Simulation summary

formula	symmetry	case	method	remark	result
interstitial O in amorphous In-Ga oxide (In:Ga = 2:1)	-	at a site where it rests at charge 0 as a peroxide ion, with O bonded to In at 2.15 Å, In at 2.15 Å, and O bonded to Ga at 1.93 Å, In at 2.30 Å	HISS	a learned potential made the glass; not checked against measurements, and a related check on crystals missed; one site in one model	trap depth Ec − Et (0/2−) 0.96 eV; trap level Et − Ev (0/2−) 2.53 eV
low-density a-InGaZnO4 (ρ = 5.53 g/cm³)	-	O atom (bonded to 1 In, 1 Ga and 1 Zn; to 1 In, 1 Ga and 2 Zn without the defect; 2.73 Å from the defect) at an O vacancy (charge +2; the missing O was bonded to 2 In and 1 Ga; nearest metals In at 2.4 Å, In at 2.5 Å, Ga at 2.9 Å, Ga at 3.0 Å and Zn at 3.1 Å)	DFT-r2SCAN	such values missed their lab check; a learned potential made the glass	¹⁷O QCC (C_Q) 4.78 MHz; EFG tensor asymmetry 0.16
decomposition CH2CHC* → CHCHC* + H* over Si-terminated IrSi(011), indexed with b < a < c	-	-	optB88-vdW//rev-vdW-DF2	not checked against measurements	ΔE_rxn (species adsorbed separately) 0.28 eV
layered hexagonal (held flat) AlN with Zn on 8.33% of the cation sites and Si on 8.33% of the cation sites	-	clamped to the wurtzite phase's (0001) plane at -3% biaxial strain, one quasi-random Al40Zn4Si4N48 cell	DFT (LDA)	not checked against measurements	a-axis lattice constant 2.992 angstrom; lattice constant c 4.707 angstrom
bare Ru(0001) substrate	-	ordered monolayer of the alcohol C4H10O (R-OH → RO* + ½ H2, R = butyl), surface density 4.54 molecules per nm², 2 in each cell	optB88-vdW on rev-vdW-DF2 geometries	this kind of calculation missed its lab check; such changes were mostly too negative; noisy by about 0.05 eV	ΔΦ -1.74 eV
β-Si3N4(0001) (6.0 NH2/nm², 6.0 NH/nm²)	-	Si atom (in Cl4H2NSi2; bonded to 3 Cl and Si) of the adsorbed product of the step N-Si(SiCl3)Cl2* + NH3 → N-Si(SiCl3)Cl(NH2)* + HCl (earlier: Si2Cl6 binds at N-H and loses Cl as HCl; SiCl3 = trichlorosilyl), surface concentration Γ = 0.67 nm⁻²	r²SCAN on r²SCAN+rVV10 geometries	the product may have lower forms	Bader atomic charge q(Si) in the electronic ground state 1.81 e; atoms-in-molecules (AIM) charge on Si with the core vacancy present and its charge counted 1.31 e; increase in the adsorbate's Bader electron population with the core hole (an overestimate of the charge transfer) 0.13
intermetallic CaPdIn4	Cmcm	geometry optimized at the r²SCAN level, axis convention a < c < b	LAK	-	product of bulk resistivity and electron mean free path for current along a, with constant mean free path 12.8 ×10⁻¹⁶ Ω m²; ρ₀λ product along b (constant mean free path approximation) 21.4 ×10⁻¹⁶ Ω m²; ρλ along the c axis at constant λ 16.9 ×10⁻¹⁶ Ω m²; ρλ product (constant mean free path, from the direction-averaged conductivity) 16.3 ×10⁻¹⁶ Ω m²
monoclinic HfO2	P21/c	Tc on Hf's site, net spin 1 μB at charge -4 and 0 μB at charge -5	DFT-r2SCAN	one charge is never the lowest (negative U); an unsure charge correction; such values missed their lab check	structural relaxation energy of the q = -4 state from the atomic positions of the q = -5 state 0.78 eV; Huang–Rhys factor in charge state -4, starting from the geometry of charge state -5 21; energy of the effective phonon mode at charge -4, 1D configuration coordinate for the -4/-5 transition 28 meV; structural relaxation energy of the q = -5 state from the atomic positions of the q = -4 state 0.73 eV; Huang–Rhys factor in charge state -5, starting from the geometry of charge state -4 20; energy of the effective phonon mode at charge -5, 1D configuration coordinate for the -4/-5 transition 27 meV
amorphous In-Ga oxide (In:Ga = 3:1)	-	metal with a share of the trapped electrons at an O vacancy holding one H (charge -1; with two electrons trapped on metals)	DFT-r2SCAN	such values missed their lab check; a learned potential made the glass; most sites may ionize in a larger cell; most sites are probably less stable than at charge +1	mean absolute ⁷¹Ga quadrupolar coupling constant C_Q over 6 sites where that atom is Ga 25.0 MHz; minimum absolute ⁷¹Ga quadrupolar coupling constant C_Q among 6 sites where that atom is Ga 14.0 MHz; maximum absolute ⁷¹Ga quadrupolar coupling constant C_Q among 6 sites where that atom is Ga 35.8 MHz; standard deviation (1σ) of the magnitude of the ⁷¹Ga quadrupolar coupling constant C_Q over 6 sites where that atom is Ga 7.9 MHz
Pd + S dissociation channel of the isolated PdS molecule	-	-	B2GP-PLYP-D3(BJ)//ωB97X-D3(BJ)	not checked against measurements	bond dissociation energy D_0 2.72 eV
a Ga dangling bond (backed by two As and one O) near the interface of Al2O3 on Ga-terminated GaAs(001)	-	0.5 Å into the GaAs from interface 2, the lower cation-terminated (001) face of GaAs against Al2O3, total charge 0, reaction: Ga• + NH3 → Ga-NH2 + H	RPBE	one path at one site in one model; the released atom ends up bonded, not free; not checked against measurements	ETS − EFS 0.28 eV
hydroxylated rutile SnO2(110), with 4.7 terminal OH and 4.7 bridging OH per nm²	-	band of the torsion of OH bonded to Sn (3 modes per cell), slab model with a cell area of 1.3 nm²	DFT-PBEsol	not checked against measurements	out-of-plane IR intensity per cell 57 km/mol
ZnO (hexagonal, P63mc) with 6.25% Hf occupancy on the Zn site (2.6×10²¹ cm⁻³)	-	without spin-orbit coupling, periodic arrangement of neutral dopant atoms, undoped bulk r2SCAN cell dimensions	LAK on r²SCAN geometries	not checked against measurements	Ω_cell × rms electron–dopant matrix element Mkk′ for k and k′ 0.60 Å⁻¹ apart at 1.05 eV from the band edge 26 eV Å³
SnCl4 on an initially clean (110) surface of NiAl	-	molecular adsorption, coverage 1.08 nm⁻²	r²SCAN+rVV10	partly dissociated, with a bond stretched by over 18%; at best metastable, as a reacted form is lower in r2SCAN+rVV10	Q_Bader(adsorbate), net -2.16 e; ΔWF on adsorption 0.38 eV
MgF2(110)	-	reaction Mg* + TMEDA(g) → Mg(TMEDA)* (TMEDA = tetramethylethylenediamine) at a top Mg atom (originally bonded to 5 F), 1.58 nm² cell	rev-vdW-DF2//r²SCAN+rVV10	not checked against measurements	reaction energy of the ligand uptake step -1.88 eV
reaction Rh(acac)3* → Rh(CH3C(O)CHC(CH2)O)(acac)2* + H* on Rh(111) precovered with 3.8 CO per nm²	-	1.57 nm² cell, acac: acetylacetonate	harmonic transition-state theory on RPBE//rev-vdW-DF2	the barrier may be too high, as the path starts above the reactants' lowest state; may be too fast, as any rise to the separated fragments isn't counted; the reactant is unbound in this method, so this means little	log10(kf/s⁻¹) at 200 °C 13.0; log10(kf/s⁻¹) at 300 °C 13.1; log10(kf/s⁻¹) at 400 °C 13.1
ThCr2Si2-type YIr2Si2	-	at the r2SCAN equilibrium geometry	PBEsol + Boltzmann transport with a constant mean free path	the same calculation in r2SCAN missed its lab check	apparent charge-carrier density from the modulus of the mean Hall constant at 295 K 1.63 ×10²² cm⁻³; ratio of Hall mobility to mean free path (in nm) at 295 K 2.33 cm²/(V s)
AlH(N(CH3)2)2 adsorbed on Al-terminated γ-TiAl(110)	-	-	detailed balance with unit sticking on r²SCAN+rVV10//rev-vdW-DF2	the same calculation in rev-vdW-DF2 missed its lab check on binding energies; the slab's lower magnetic state isn't used	common logarithm of the desorption rate coefficient k_des in s⁻¹ at 200 °C -13.0; common logarithm of the desorption rate coefficient k_des in s⁻¹ at 300 °C -7.3; common logarithm of the desorption rate coefficient k_des in s⁻¹ at 400 °C -3.3
ScAu	Pm-3m	r2SCAN structure	HSE06 + Boltzmann transport with a constant mean free path	the same calculation in r2SCAN missed its lab check; the lattice has imaginary phonons at 295 K in one or more functionals	apparent charge-carrier density from the modulus of the mean Hall constant at 295 K 11.0 ×10²² cm⁻³; ratio of Hall mobility to mean free path (in nm) at 295 K 0.612 cm²/(V s)
wurtzite AlN with 8.33% Ca and 8.33% Ti on the cation sublattice	-	(0001)-oriented film at -2% biaxial strain, single Al40Ca4Ti4N48 special quasirandom structure	DFT-PBEsol	the same calculation in r2SCAN+rVV10 missed its lab check	optical dielectric constant normal to the c-axis 5.11; ε∞ parallel to c 5.47
α-molybdenum disilicide	I4/mmm	vacancy on the Mo sublattice	DFT-r2SCAN	not checked against measurements	lowest principal elastic dipole moment (positive sign: defect expands the lattice) -5.4 eV; middle principal value of the elastic dipole tensor Pij (positive = expands the crystal) -5.4 eV; maximum eigenvalue of the elastic dipole tensor Pij (positive = expansive) -1.2 eV
gaseous SiMe(NC4H8)⁺	-	doublet, cation of: methyl(pyrrolidino)silicon	ωB97X-D3(BJ)	-	energy of zero-point vibrations 4.298 eV
SiGe model cluster Si(GeH3)F2-GeH3 at the third transition state of its silicon–germanium bond cleavage by HF in aqueous medium	-	3 further explicit waters, etchant at 1 mol/L, associative path; at this point: 2 H transfers	B3LYP-D4/C-PCM	-	r(Si–Ge_leaving) 4.826 angstrom; imaginary-mode frequency νi (magnitude) 449 cm^-1
the first intermediate in the aqueous oxidation of the Si-Si bond of SiH2(OH)-SiH2OH (a cluster model of silicon) by H2O2	-	3 further explicit waters, etchant at 1 mol/L, multistep oxidation; at this point: adduct	B3LYP-D4/C-PCM	-	interatomic distance r(Si-Si) for the bond to the departing group 2.364 angstrom
polar orthorhombic (Pca21) Hf0.5Zr0.5O2 with Gd on 6.25% of the cation sites and compensating vacancies on 1.56% of the O sites	-	(111) film at -1% biaxial strain, one quasi-random Hf15Zr15Gd2O63 cell	HSE06 on r²SCAN+rVV10 geometries	not checked against measurements; 4f levels left out	theoretical electronic band gap (counting any defect levels) 4.8 eV
gaseous SiCl(NH2)3	-	name: triaminochlorosilane	binary-encounter-Bethe (BEB) theory on Hartree-Fock orbitals with an ωB97M-V threshold	not checked against measurements	Maxwellian electron-impact ionization rate coefficient at Te = 2 eV 2.8e-16 m³/s; Maxwellian electron-impact ionization rate coefficient at Te = 3 eV 2.4e-15 m³/s; Maxwellian electron-impact ionization rate coefficient at Te = 5 eV 1.6e-14 m³/s; Maxwellian electron-impact ionization rate coefficient at Te = 10 eV 8.8e-14 m³/s
amorphous In-Ga-Zn oxide (In:Ga:Zn = 10:1:1)	-	O atom (bonded to 2 Ga and 1 Zn; 2.84 Å from the defect) at an O vacancy holding two H (charge 0; as two H on metals; the missing O was bonded to 2 In, 1 Ga and 1 Zn; nearest metals Ga at 2.2 Å, Zn at 2.2 Å, In at 2.2 Å, In at 2.3 Å and In at 3.6 Å)	DFT-r2SCAN	such values missed their lab check; a learned potential made the glass	¹⁷O QCC (C_Q) 4.39 MHz; EFG tensor asymmetry 0.33
wurtzite GaN with 4.17% Zn and 2.08% Nb on the cation sublattice	-	no applied stress, one SQS realization with cell contents Ga45Zn2NbN48	DFT-HSE06	the same calculation in r2SCAN+rVV10 missed its lab check	optical dielectric constant normal to the c-axis 5.20; ε∞ parallel to c 5.36
reaction of the AlN model cluster Al(OH)2(H2O)-NHAl(OH)2(H2O) with HF2⁻ and NH4⁺ in water that breaks the Al–N bond	-	pathway with the new ligand coordinating to the metal first, 3 additional explicit waters, preformed etchant complex at 1 mol/L	PBE0-D3(BJ)/SMD//B3LYP-D4	this method missed its lab check; includes the metal's uptake of water; the metal may hold too few waters; forms with a further bridge, which can be much lower, were left out	relative Gibbs energy of the post-reaction complex (25 °C, separated reactants as zero) -101.1 kJ/mol
wurtzite gallium nitride	-	As hopping between interstitial positions, path: the lowest for long-range travel within one plane, charge +3	DD-r²SCAN	a rival form or path lies close; not checked against measurements	lowest principal value of the elastic dipole difference, saddle point minus orientation-averaged ground state (positive = expansive) -16.2 eV; middle eigenvalue of ΔP = P_saddle − ⟨P_ground state⟩, with ⟨ ⟩ the average over orientations (positive for lattice expansion) 2.4 eV; highest principal value of the activation elastic dipole tensor (saddle point minus orientation-averaged ground state, positive for expansion) 15.5 eV
antipolar o-HfO2 (Pbca) with 12.5% Yb cation substitution compensated by 3.12% vacancies on the O sublattice	-	no applied stress, one SQS realization with cell contents Hf28Yb4O62	DFT (LDA)	not checked against measurements	min(apc, bpc, cpc) 4.988 angstrom; middle pseudocubic lattice parameter 5.052 angstrom; longest pseudocubic lattice parameter 5.187 angstrom
gaseous AsH2(CF3)	-	name: (trifluoromethyl)arsine	PBE0-D3(BJ)//ωB97X-D3(BJ)	-	vertical ionization energy 10.78 eV; adiabatic ionisation energy 9.96 eV